First-principles data

PBEsol predicts that MnCrB₄ (space group P6/mmm) has a lattice constant a of 2.958 Å, a lattice constant c of 11.66 Å, a density of 5.643 g/cm³ and a mean distance to the nearest neighbour of 1.885 Å.
PBEsol predicts that Ba₂SrTi₃O₉ (space group Amm2) has a lattice constant a of 3.935 Å, a lattice constant b of 16.84 Å, a lattice constant c of 5.638 Å, a density of 5.778 g/cm³, a mean distance to the nearest neighbour of 2.062 Å and a shortest distance from Ba to its first shell of neighbours of 2.749 Å.
r²SCAN gives Ti₄Mo₃ (space group C2/m) (+3% isotropic strain within the (100) plane) a lattice constant a of 9.310 Å, a lattice constant b of 4.604 Å, a lattice constant c of 5.443 Å, a density of 6.873 g/cm³, a mean distance to the nearest neighbour of 2.609 Å and a shortest distance from Mo to its first shell of neighbours of 2.556 Å.
PBEsol predicts that TaVO₅ (space group Pmc2₁) has a lattice constant a of 3.395 Å, a lattice constant b of 11.67 Å, a lattice constant c of 5.452 Å, a density of 4.793 g/cm³, a mean distance to the nearest neighbour of 1.771 Å and a shortest distance from Ta to its first shell of neighbours of 1.831 Å.
r²SCAN predicts that HfTiAu₈Zn₆ (space group Cmmm) has a lattice constant a of 6.786 Å, a lattice constant b of 13.24 Å, a lattice constant c of 5.801 Å, a density of 13.99 g/cm³, a mean distance to the nearest neighbour of 2.743 Å and a shortest distance from Au to its first shell of neighbours of 2.717 Å.
HSE06+D3 gives CSe₂ (space group R3̄c) (at a pressure of 1 GPa) a lattice constant a of 12.27 Å, a lattice constant c of 15.77 Å, a density of 3.297 g/cm³, a mean distance to the nearest neighbour of 1.685 Å and a shortest distance from C to another atom of 1.683 Å.
HSE06+D3 predicts that C₄Cl₃CoO₄Si (space group R3) (at a pressure of 1.5 GPa) has a lattice constant a of 9.591 Å, a lattice constant c of 8.632 Å, a density of 2.213 g/cm³, a mean distance to the nearest neighbour of 1.467 Å, a shortest distance from C to its first shell of neighbours of 1.134 Å and a longest distance from C to its first shell of neighbours of 1.141 Å.
r²SCAN gives Ta₂Nb₂MoP₅ (space group P6̄m2) (P6̄m2 chemical order, 13% hetero-pairs) a lattice constant a of 3.308 Å, a lattice constant c of 16.44 Å, a density of 8.508 g/cm³ and a mean distance to the nearest neighbour of 2.514 Å.
rev-vdW-DF2 predicts that Cr₃MnSe₈ (space group R3̄m) has a lattice constant a of 6.923 Å, a lattice constant c of 17.80 Å, a density of 5.682 g/cm³, a mean distance to the nearest neighbour of 2.471 Å, a shortest distance from Se to its first shell of neighbours of 2.467 Å and a longest distance from Se to its first shell of neighbours of 2.482 Å.
PBEsol predicts that Hf2ZrTiO8 (space group Pm) (+3% uniaxial strain along [001]) has a lattice constant a of 6.212 Å, a lattice constant b of 3.909 Å, a lattice constant c of 9.716 Å, a density of 4.392 g/cm³, a mean distance to the nearest neighbour of 1.932 Å and a shortest distance from Ti to its first shell of neighbours of 1.799 Å.
r²SCAN predicts that RuIrNi₄Al₂C (space group P4/mmm) has a lattice constant a of 3.733 Å, a lattice constant c of 15.03 Å, a density of 9.423 g/cm³, a mean distance to the nearest neighbour of 2.182 Å, a shortest distance from Ir to its first shell of neighbours of 1.996 Å and a longest distance from Ir to its first shell of neighbours of 1.996 Å.
r²SCAN gives AgCu (space group R-3m) (-1.5% uniaxial strain along [0001]) a lattice constant a of 2.790 Å, a lattice constant c of 12.90 Å, a density of 9.818 g/cm³, a mean distance to the nearest neighbour of 2.687 Å, a shortest distance from Ag to its first shell of neighbours of 2.687 Å and a longest distance from Ag to its first shell of neighbours of 2.790 Å. As measured, unstrained AgCu (amorphous) has a density of 9.75 g/cm³ (metallic glass).
r²SCAN predicts that AuBe5-type UNi₅ (+1.5% isotropic strain within the (111) plane) has a lattice constant a of 6.733 Å, a density of 11.57 g/cm³, a mean distance to the nearest neighbour of 2.483 Å, a shortest distance from U to its first shell of neighbours of 2.771 Å, a longest distance from U to its first shell of neighbours of 2.938 Å and a strain normal to the (111) plane of -1.350 %. Experimentally, unstrained UNi5 (PdBe5 type, F-43m) has a = 6.783 Å. Experimentally, unstrained UNi5 (face-centered cubic, F-43m) has a density of 11.31 g/cm³.
PBEsol gives MnFe₃Co₂ (space group Pm) a lattice constant a of 2.432 Å, a lattice constant b of 3.947 Å, a lattice constant c of 6.845 Å, a density of 8.599 g/cm³, a mean distance to the nearest neighbour of 2.414 Å and a β of the conventional cell of 90.03 °.
r²SCAN+D3(BJ) gives beta-InSe (uniaxial [0001] strain of -1%) a lattice constant a of 4.026 Å, a lattice constant c of 16.79 Å, a density of 5.461 g/cm³, a mean distance to the nearest neighbour of 2.643 Å, a shortest distance from Se to its first shell of neighbours of 2.643 Å and a longest distance from Se to its first shell of neighbours of 2.643 Å. Experimentally, unstrained InSe (P63/mmc) has a = 4.005, c = 16.64 Å. Experimentally, unstrained InSe (hexagonal, P63/mmc) has a density of 5.55 g/cm³.
r²SCAN predicts that IrAgCu₂Al₄ (space group P3m1) (uniaxial [0001] strain of -1.6%) has a lattice constant a of 4.210 Å, a lattice constant c of 7.718 Å, a density of 7.502 g/cm³, a mean distance to the nearest neighbour of 2.507 Å, a shortest distance from Cu to its first shell of neighbours of 2.513 Å and a longest distance from Cu to its first shell of neighbours of 3.185 Å.
HSE06 predicts that Pb₂YNbO₆ (space group C2/m) has a lattice constant a of 9.993 Å, a lattice constant b of 5.844 Å, a lattice constant c of 5.962 Å, a density of 8.043 g/cm³, a mean distance to the nearest neighbour of 2.121 Å and a β of the conventional cell of 124.8 °.
PBEsol gives MnFe₃Ni₁₂ (space group P4/mmm) (uniaxial [110] strain of +1%) a lattice constant a of 3.513 Å, a lattice constant c of 13.89 Å, a density of 8.974 g/cm³, a mean distance to the nearest neighbour of 2.458 Å, a shortest distance from Ni to its first shell of neighbours of 2.448 Å and a longest distance from Ni to its first shell of neighbours of 2.496 Å.
PBEsol gives CaMnIrGe₂ (space group I4̄m2) a lattice constant a of 4.014 Å, a lattice constant c of 10.70 Å, a density of 8.335 g/cm³ and a mean distance to the nearest neighbour of 2.578 Å.
r²SCAN gives Sr₂CuZn₂Sb₃ (space group P6₃/mmc) (at a pressure of 2 GPa) a lattice constant a of 4.475 Å, a lattice constant c of 23.87 Å, a density of 5.895 g/cm³, a mean distance to the nearest neighbour of 2.810 Å, a shortest distance from Zn to its first shell of neighbours of 2.683 Å and a longest distance from Zn to its first shell of neighbours of 2.761 Å.
r²SCAN predicts that SrCa₂In₄O₉ (space group R32) has a lattice constant a of 5.698 Å, a lattice constant c of 24.14 Å, a density of 5.658 g/cm³ and a mean distance to the nearest neighbour of 2.189 Å.
r²SCAN predicts that Hg₄Zn₃Se₂Te₅ (space group R3m) has a lattice constant a of 4.423 Å, a lattice constant c of 76.29 Å, a density of 6.915 g/cm³ and a mean distance to the nearest neighbour of 2.659 Å.
PBEsol predicts that FeCo₃ (space group Pmmn) (at a pressure of 2.5 GPa) has a lattice constant a of 3.934 Å, a lattice constant b of 4.865 Å, a lattice constant c of 8.477 Å, a density of 9.524 g/cm³, a mean distance to the nearest neighbour of 2.414 Å and a shortest distance from Co to its first shell of neighbours of 2.412 Å.
PBEsol gives Co₃Pd₂Ge₃ (space group P3m1) a lattice constant a of 2.845 Å, a lattice constant c of 15.07 Å, a density of 9.547 g/cm³ and a mean distance to the nearest neighbour of 2.437 Å.
PBEsol gives Ag₂In₅ (space group C2/m) a lattice constant a of 5.542 Å, a lattice constant b of 3.310 Å, a lattice constant c of 17.26 Å, a density of 8.354 g/cm³, a mean distance to the nearest neighbour of 2.999 Å and a β of the conventional cell of 97.35 °.
r²SCAN predicts that Ca₂PtRhSi₂ (space group P2₁/m) (+1.5% isotropic strain within the (001) plane) has a lattice constant a of 7.359 Å, a lattice constant b of 4.108 Å, a lattice constant c of 8.023 Å, a density of 5.947 g/cm³, a mean distance to the nearest neighbour of 2.630 Å and a shortest distance from Pt to its first shell of neighbours of 2.459 Å.
r²SCAN predicts that GaIn₅As₃Sb₃ (space group Pmm2) (uniaxial [100] strain of +2.4%) has a lattice constant a of 4.531 Å, a lattice constant b of 13.31 Å, a lattice constant c of 6.179 Å, a density of 5.500 g/cm³, a mean distance to the nearest neighbour of 2.655 Å and a shortest distance from Sb to its first shell of neighbours of 2.648 Å.
r²SCAN+D3(BJ) gives C₉H₅N (space group P1̄) a lattice constant a of 3.759 Å, a lattice constant b of 8.788 Å, a lattice constant c of 10.18 Å, a density of 1.299 g/cm³, a mean distance to the nearest neighbour of 1.148 Å and a shortest distance from H to its first shell of neighbours of 1.081 Å.
r²SCAN gives MgPb₃S₃Se (space group R3m) a lattice constant a of 4.104 Å, a lattice constant c of 41.12 Å, a density of 6.819 g/cm³ and a mean distance to the nearest neighbour of 2.886 Å.
HSE06 predicts that ordered Ba₀.₂₅Ca₀.₇₅O (space group Cmmm) (at a pressure of 1.5 GPa) has a lattice constant a of 7.079 Å, a lattice constant b of 9.977 Å, a lattice constant c of 3.510 Å, a density of 4.308 g/cm³, a mean distance to the nearest neighbour of 2.443 Å and a shortest distance from O to its first shell of neighbours of 2.389 Å.
PBEsol predicts that Mn₂FePd₆ (space group Fmmm) (remark: not the ground state) has a lattice constant a of 3.917 Å, a lattice constant b of 11.01 Å, a lattice constant c of 11.79 Å, a density of 10.51 g/cm³, a mean distance to the nearest neighbour of 2.620 Å and a shortest distance from Mn to its first shell of neighbours of 2.613 Å.
r²SCAN gives In3Ga2As3Sb2 (space group I-4m2) a lattice constant a of 4.324 Å, a lattice constant c of 30.67 Å, a density of 5.514 g/cm³, a mean distance to the nearest neighbour of 2.615 Å, a shortest distance from Ga to its first shell of neighbours of 2.542 Å and a longest distance from Ga to its first shell of neighbours of 2.642 Å.